First-principles data

We ran B3LYP-D4/C-PCM on the aqueous oxidation of the Si-H bond of Si(OSiH3)3-H (a cluster model of silicon's native oxide) by HO2⁻ (3 more waters included explicitly, 1 mol dm⁻³ etchant, oxidation proceeds stepwise) (remark: this method missed its lab check) and found that its free energy rise between the two structures that determine the ωB97M-V barrier (25 °C) is 41.4 kJ/mol. We ran ωB97M-V//ωB97X-D3(BJ) on the gas-phase ion-pair formation e⁻ + TiHCl → TiCl⁺ + H⁻ + e⁻ (remark: not checked against measurements) and found that its 0 K thermochemical threshold energy is 9.00 eV. When a surface N atom (bonded to 2 Si, and to Hf of the adsorbate; 1.5 Å below the adsorbate-free surface's top heavy atom) beside the adsorbed product of the step Hf-N-H* + SiH2Cl2 → Hf-N-SiH2Cl* + HCl (earlier: HfCl4 binds at N-H and loses Cl as HCl, then NH3 replaces the grafted group's Cl with NH2, releasing HCl (three times)) on β-Si3N4(0001) slab terminated by 6.0 NH2 and 6.0 NH per square nanometer of surface (adsorbed at an areal density of 0.67/nm²) is calculated with r²SCAN+rVV10 (remark: the product may have lower forms), the nitrogen–silicon bond length is 1.69 angstrom and the substrate–adsorbate bond distance d(N–Hf) is 2.14 angstrom. We ran r²SCAN on r²SCAN+rVV10 geometries on the reaction P=O + NH3 → P(NH2)-OH of one molecule with one P=O bond in borophosphosilicate glass with three B and two P to 14 Si (modelled as Si28B6P4O75) (at the bond with the lowest transition state found) (remark: barely checked against measurements; the glass is a bond-switching model; probably about 0.2 eV too low, to judge by coupled cluster on molecules) and found that its activation energy Ea from the lowest-energy pre-reaction state at the bond is 1.51 eV. We ran ωB97M-V//PBE0-D3(BJ) on the gas-phase reaction Nb(NMe2)5 + H2 → NbH(NMe2)4 + HNMe2 (remark: not checked against measurements) and found that its ΔrH(298 K) is 48.2 kJ/mol, its ΔG_rxn at 298 K and 1 bar is 22 kJ/mol, its ΔG_rxn at 500 K and 1 bar is 6 kJ/mol and its ΔG_rxn at 700 K and 1 bar is -8 kJ/mol. When the gas-phase dissociation YH3 → YH2 + H is calculated with CCSD(T)//ωB97X-D3(BJ) (remark: not checked against measurements), the 0 K bond dissociation energy is 3.09 eV. We ran GGA-PBEsol on cleavage along the (0001) plane of cobalt (Co) in P6_3/mmc, No. 194 (interlayer spacing 1.98 Å at the cleavage plane) and found that its unrelaxed separation energy at an opening displacement of 0.15 Å is 0.180 J m⁻², its unrelaxed separation energy at an opening displacement of 0.3 Å is 0.588 J m⁻², its unrelaxed separation energy at an opening displacement of 0.45 Å is 1.100 J m⁻², its unrelaxed separation energy at an opening displacement of 0.54 Å is 1.427 J m⁻², its unrelaxed separation energy at an opening displacement of 0.6 Å is 1.645 J m⁻² and its unrelaxed separation energy at an opening displacement of 0.8 Å is 2.342 J m⁻². When tricarbonyl(trimethylenemethane)ruthenium adsorbed on a full inhibitor layer of butanoic acid (bound by nPrCOOH + OH* → C4H7O2* + H2O; 0.7 per nm²) on methylated amorphous SiO2 (a model of SiOCH), with 2.8 Si-CH3 and 1.4 OH per nm² (1.45 nm² cell, gas at 10 Pa) is calculated with transition-state theory on r²SCAN+rVV10 (remark: not checked against measurements; one patch of a glass that a learned potential made; the slab may have a lower form; with estimated vibrations), the log10 of the equilibrium fractional coverage by the intact molecule at 250 °C, ignoring reactions is -9.0. When gaseous ZnH(OiPr) is calculated with PBE0-D3(BJ), the dipole moment is 0.97 D, the energy of the highest occupied molecular orbital is -7.35 eV, the theoretical ε_LUMO − ε_HOMO is 6.90 eV, the E_ZPE is 273.6 kJ/mol, the standard molar entropy S°_m(298 K) is 349 J/(mol K) and the harmonic ν̃ of the most intense IR band is 1201 cm^-1. We ran harmonic transition-state theory on optB88-vdW//rev-vdW-DF2 on the reaction Ti(CH3)2* + H* → Ti(CH3)* + CH4* on Al-terminated Al3Ti(110) (remark: the same calculation in rev-vdW-DF2 missed its lab check on barriers; the saddle is only one stage's, and another may be higher; a lower minimum lies just before the saddle; DFT didn't follow the whole path) and found that its log10(kf/s⁻¹) at 200 °C, per site at unit coverages is 5.4, its log10(kf/s⁻¹) at 300 °C, per site at unit coverages is 6.9 and its log10(kf/s⁻¹) at 400 °C, per site at unit coverages is 7.9. When P substituting for Hf in m-hafnium oxide (total magnetic moment 0 μB for q = +1 and 1 μB for q = 0, metastable configuration at q = 0) is calculated with DD-r²SCAN (remark: one charge is never the lowest (negative U)), the (0/+1) CTL above the VBM is 5.64 eV and the (0/+1) CTL below the CBM is 0.94 eV. When the reaction [C6H5S]* + Mo(CO)6 → [C6H5S]Mo(CO)5* + CO at a full inhibitor layer of benzenethiol (bound by PhSH + OH* → C6H5S* + H2O; 2.7 per nm²) on a-Al2O3 slab with 7.2 surface OH per nm² (1.11 nm² supercell) is calculated with r²SCAN+rVV10 (remark: not checked against measurements; from a constrained structure, not a true saddle; one patch of a glass that a learned potential made; the slab has a lower form), the apparent barrier (transition state vs. separated reactants) is 0.45 eV and the activation energy Ea referenced to the adsorbed state is 1.32 eV. When a coherently strained 2 ML Ni overlayer on Cu(100) is calculated with GGA-PBEsol (remark: the added element's arrangement is assumed), the mean d-band energy of surface-layer Ni relative to the Fermi energy is -1.41 eV. When the gas-phase reaction Si(iBu)4 → SiH(iBu)3 + Me2C=CH2 is calculated with transition-state theory on PBE0-D3(BJ) (remark: not checked against measurements), the log10 k_uni (s⁻¹) in the high-pressure limit at 200 °C is -22.3, the log10 k_uni (s⁻¹) in the high-pressure limit at 300 °C is -15.9 and the log10 k_uni (s⁻¹) in the high-pressure limit at 400 °C is -11.4. When O in place of one Si atom in the top plane of the Si/Ti-terminated TiSi(210) surface (axes b < c < a) is calculated with BEEF-vdW on rescaled rev-vdW-DF2 geometries (remark: the same calculation in rev-vdW-DF2 missed its lab check on pure metals), the O-for-Si substitutional energy with μ(O) = E(H2O, gas) − E(H2, gas) and μ(Si) = E(solid Si) per atom is -0.19 eV and the E_seg (vs. equivalent site 5.0 Å deep, negative when this site is preferred) is -0.95 eV. We ran ωB97X-D3(BJ) on gaseous Cu(N2) (name: (dinitrogen)copper) and found that its centre-to-ligand Cu–N distance is 3.325 angstrom. When polar orthorhombic (Pca21) ZrO2 with Gd on 12.5% of the cation sites and Ta on 12.5% of the cation sites (stress-free, one quasi-random Zr24Gd4Ta4O64 cell, uniform polarization reversal through the tetragonal structure) is calculated with GGA-PBEsol (remark: the same calculation in r2SCAN+rVV10 missed its lab check; real films switch at far lower fields), the intrinsic coercive field from the maximum slope of the switching path, forward is 7.5 MV/cm and the intrinsic coercive field from the maximum slope of the switching path, backward is 8.6 MV/cm. When Zr substituting for Al in nickel monoaluminide (NiAl) in Pm-3m, No. 221 is calculated with r²SCAN, the relaxation volume V_rel calculated with a supercell of 216 lattice sites is 10.9 Å^3, the shortest defect–Ni distance is 2.56 angstrom and the net atomic charge of the Zr defect atom from Bader analysis is 1.47 e. When the gas-phase dissociation SiMe(OMe)2⁺ → SiMe(OMe)⁺ + OCH3 is calculated with ωB97M-V//ωB97X-D3(BJ) (remark: not checked against measurements), the ΔE of dissociation at 0 K is 5.26 eV. We ran r²SCAN+rVV10 on a C atom (bonded to 3 H and N; one of 8 alike) of intact adsorbed Ti(NMe2)4 on clean Ir(111) surface (adsorbed at an areal density of 0.98/nm²) and found that its shortest C-H bond distance is 1.09 angstrom, its distance from C to its farthest bonded H neighbor is 1.10 angstrom, its carbon–nitrogen bond length is 1.47 angstrom and its z coordinate relative to the highest non-hydrogen atom of the slab without adsorbate is 2.9 angstrom. When polar orthorhombic HfO2 (space group 29) with cation-site Lu at 6.25% and compensating O vacancies on 1.56% of the O sublattice (single-domain (001) epitaxial film at 0% in-plane biaxial strain, single Hf30Lu2O63 SQS, 1 ∥ long axis, 3 ∥ polarization defined relative to the fluorite phase) is calculated with r²SCAN (remark: not checked against measurements), the elastic stiffness C11 is 372 GPa, the elastic stiffness C22 is 400 GPa, the elastic stiffness C33 is 400 GPa, the elastic stiffness C23 is 131 GPa, the elastic stiffness C13 is 112 GPa and the elastic stiffness C12 is 145 GPa. When the oxidative addition reaction [Ir(acac)] + CH3OH → [IrH(CH3O)(acac)] in the gas phase (acac: acetylacetonate) is calculated with ωB97X-D3(BJ), the O–H distance in the product (broken bond) is 2.49 angstrom, the MBO(O···H) for the cleaved bond in the product is 0.00, the length of the newly formed Ir–O bond in the product is 1.88 angstrom, the Mayer bond order between the newly bonded Ir and O atoms in the product is 1.00, the length of the newly formed Ir–H bond in the product is 1.55 angstrom and the Mayer bond order between the newly bonded Ir and H atoms in the product is 0.98. When an interstitial Al atom in tellurium-I (dopant-favourable growth limit, μ_Al − μ_Al(elemental) = -1.34 eV) is calculated with r²SCAN+rVV10 with HSE06 band edges (remark: an unsure finite-size correction; a lower state may be missing; not converged with the cell's size; not checked against measurements), the energy of formation for net charge -3 with the electron chemical potential at the VBM is 4.46 eV. We ran r²SCAN on H_i in a-In-Ga-Zn-O (In:Ga:Zn = 5:1:3) (number of atoms: 168, sample index: 6) (remark: a learned potential made the glass; not checked against measurements; the RPA puts such levels lower in energy; the trap may ionise in a larger cell) and found that its Ec − E(+1/-1), lowest-energy site for each charge state is -1.01 eV. When dissociation of adsorbed CH3CHCHC into CH2CHCHC* and H* on Si-terminated C54 TiSi2(111) is calculated with optB88-vdW//rev-vdW-DF2 (remark: not checked against measurements; the surface itself rearranges), the ΔE_rxn (species adsorbed separately) is 0.12 eV. When C15 LaPt2 (geometry optimized at the r²SCAN level) is calculated with r²SCAN with spin–orbit coupling + Boltzmann transport with a constant mean free path (remark: not checked against measurements), the [ρ(B) − ρ(0)]/ρ(0) (orbital, B ⊥ J, mean of three axes, Bλ = 100 T nm) is 1.4 %, the [ρ(B) − ρ(0)]/ρ(0) (orbital, B ⊥ J, mean of three axes, Bλ = 1000 T nm) is 59 %, the orbital contribution to the longitudinal magnetoresistance at Bλ = 100 T nm, averaged over x, y and z is 0.42 % and the orbital contribution to the longitudinal magnetoresistance at Bλ = 1000 T nm, averaged over x, y and z is 10 %. We ran ωB97X-D3(BJ) on gaseous Sn(CH2tBu)Cl3⁻ (doublet, anion of: trichloro(neopentyl)tin) and found that its minimum Hirshfeld spin population on any Cl atom is 0.05 and its maximum Hirshfeld spin population on a single Cl atom is 0.17. When RuCl2(CO)* dissociation into RuCl2* and CO* on Ru(0001) is calculated with harmonic transition-state theory on optB88-vdW//rev-vdW-DF2 (remark: the same calculation in rev-vdW-DF2 missed its lab check on barriers), the 200 °C forward rate constant, log10(k/s⁻¹) is 11.7, the 300 °C forward rate constant, log10(k/s⁻¹) is 11.9, the 400 °C forward rate constant, log10(k/s⁻¹) is 12.1 and the log10 of the backward rate constant in site⁻¹ s⁻¹ at 300 °C and unit coverages is 7.6. We ran r²SCAN+rVV10 with HSE06 band edges on an interstitial Mo atom in indium phosphide (InP) (chemical potentials referenced to the elemental phases) (remark: a lower state may be missing; not checked against measurements) and found that its formation energy ΔEf with the Fermi level at the center of the bandgap is 3.29 eV and its most stable charge state with the Fermi level at midgap is 1 e. We ran r²SCAN+rVV10 with spin–orbit coupling on Pd_ad on free-standing monolayer PdSe2 (pentagonal) (remark: such values missed their lab check) and found that its (0/+1) CTL above the VBM is -0.19 eV, its (0/+1) CTL below the CBM is 1.79 eV, its charge-state transition energy E(+1/0) on the absolute vacuum scale is -5.79 eV, its (−1/0) CTL above the VBM is 1.28 eV, its (−1/0) CTL below the CBM is 0.32 eV and its charge-state transition energy E(0/-1) on the absolute vacuum scale is -4.32 eV. When the gas-phase ion-pair formation e⁻ + CH2SiMe3 → SiMe3⁺ + CH2⁻ + e⁻ (parent molecule: trimethylsilylmethyl radical) is calculated with ωB97M-V//ωB97X-D3(BJ) (remark: not checked against measurements), the 0 K thermochemical threshold energy is 9.82 eV. When the gas-phase dissociation Si(nBu)Cl2 → SiCl2 + nBu is calculated with r²SCAN-D4//ωB97X-D3(BJ) (remark: not checked against measurements), the 0 K bond dissociation energy is 2.00 eV.